Calculated properties

| Compound | Symmetry | Functional | ΔE_mix vs. I-4 CuHg2GaSe4 and I-4 CuHg2GaS4 [meV per atom] |
|---|---|---|---|
| CuHg2GaSeS3 | P1 | vdW-DF-cx | 1.364 |